Calculated properties

Formula, Space group, Theory, Result, observed
alpha-AsMn, #194, r²SCAN, ρ 6.22 g/cm³; energy above the lowest-energy combination of other phases -66 meV atom⁻¹; energy of cohesion 3.50 eV atom⁻¹; DOS(EF) 0.40 per eV per atom, density = 6.18 g/cm³
AlHfO6V, #13, r²SCAN, ρ 6.57 g/cm³; energy above the lowest-energy combination of other phases 49 meV atom⁻¹; energy of cohesion 6.64 eV atom⁻¹, -
KV4O10, Pma2, r2SCAN+U, ρ 3.09 g/cm³; energy above the lowest-energy combination of other phases 26 meV atom⁻¹, -
N8NaSr3Ti2V2, #99, r²SCAN, ρ 4.46 g/cm³; energy above the lowest-energy combination of other phases 53 meV atom⁻¹; energy of cohesion 5.32 eV atom⁻¹; DOS(EF) 0.09 per eV per atom, -
CoRh2Zr, #123, PBEsol, ρ 10.44 g/cm³; energy above the lowest-energy combination of other phases 66 meV atom⁻¹; DOS(EF) 1.12 per eV per atom, -
Pd5SeV, #123, r²SCAN, ρ 9.83 g/cm³; energy above the lowest-energy combination of other phases 73 meV atom⁻¹; energy of cohesion 4.21 eV atom⁻¹; DOS(EF) 0.47 per eV per atom, -
HgGeMoBr6, C2/m, r2SCAN+rVV10, ρ 5.40 g/cm³; energy above the lowest-energy combination of other phases 32 meV atom⁻¹; energy of cohesion 2.81 eV atom⁻¹, -
Ca3N2, I4/m, r²SCAN, ρ 2.08 g/cm³; energy above the lowest-energy combination of other phases 176 meV atom⁻¹; energy of cohesion 3.94 eV atom⁻¹; DOS(EF) 0.25 per eV per atom, "Ca3N2 (γ, orthorhombic): density = 2.73 g/cm³ (theoretical (X-ray) density)"
F8Mn2Na8O3Zn, #156, r2SCAN+U, ρ 3.40 g/cm³; energy above the lowest-energy combination of other phases 25 meV atom⁻¹, -
B2 BrRb, -, r2SCAN+rVV10, ρ 4.06 g/cm³; energy above the lowest-energy combination of other phases -315 meV atom⁻¹; energy of cohesion 3.14 eV atom⁻¹, "BrRb (Fm-3m): density = 3.35 g/cm³ (single crystal, 300 K), cohesive energy = 3.05 eV per atom"
BiS7Ta2, #2, r2SCAN+rVV10, ρ 6.76 g/cm³; energy above the lowest-energy combination of other phases 104 meV atom⁻¹; energy of cohesion 4.85 eV atom⁻¹; DOS(EF) 0.25 per eV per atom, -
FeGaRh2O6, P-6m2, r2SCAN+U, ρ 6.67 g/cm³; energy above the lowest-energy combination of other phases 38 meV atom⁻¹, -
CoMn3, #123, r²SCAN, ρ 7.19 g/cm³; energy above the lowest-energy combination of other phases 73 meV atom⁻¹; energy of cohesion 3.70 eV atom⁻¹; DOS(EF) 0.67 per eV per atom, -
MgMoCo, Pc, r²SCAN, ρ 6.11 g/cm³; energy above the lowest-energy combination of other phases 66 meV atom⁻¹; energy of cohesion 3.96 eV atom⁻¹; DOS(EF) 0.57 per eV per atom, -
C20H2O10N20Se18, #2, r2SCAN+D4, ρ 3.05 g/cm³; energy above the lowest-energy combination of other phases 479 meV atom⁻¹, -
theta-Al2O3, -, r²SCAN, ρ 3.62 g/cm³; energy above the lowest-energy combination of other phases 21 meV atom⁻¹; energy of cohesion 6.43 eV atom⁻¹, "density = 3.56 g/cm³ (θ, 293 K); Al2O3 (phase not stated): cohesive energy = 730 kcal/mol"
Heusler Cu2ZrAl, Fm-3m, r²SCAN, ρ 6.82 g/cm³; energy above the lowest-energy combination of other phases 8 meV atom⁻¹; energy of cohesion 4.66 eV atom⁻¹; DOS(EF) 0.30 per eV per atom, -
BaFeGaO4, #36, r²SCAN, ρ 5.04 g/cm³; energy above the lowest-energy combination of other phases 14 meV atom⁻¹; energy of cohesion 5.29 eV atom⁻¹, -
Al2B, #10, r²SCAN, ρ 2.79 g/cm³; energy above the lowest-energy combination of other phases 45 meV atom⁻¹; energy of cohesion 4.44 eV atom⁻¹; DOS(EF) 0.26 per eV per atom, -
Cu2MoO3, #143, r²SCAN, ρ 5.64 g/cm³; energy above the lowest-energy combination of other phases 59 meV atom⁻¹; energy of cohesion 4.98 eV atom⁻¹; DOS(EF) 0.14 per eV per atom, -
Cs2K6P3Rb, #164, LAK, ρ 2.89 g/cm³; energy above the lowest-energy combination of other phases 19 meV atom⁻¹, -
AlBO3, #14, r²SCAN, ρ 3.69 g/cm³; energy above the lowest-energy combination of other phases 42 meV atom⁻¹; energy of cohesion 6.58 eV atom⁻¹, -
PdPtY4, #26, r²SCAN, ρ 7.17 g/cm³; energy above the lowest-energy combination of other phases 2 meV atom⁻¹; energy of cohesion 5.19 eV atom⁻¹; DOS(EF) 0.99 per eV per atom, -
TiRuO4, P21/c, r²SCAN, ρ 5.60 g/cm³; energy of cohesion 5.94 eV atom⁻¹, -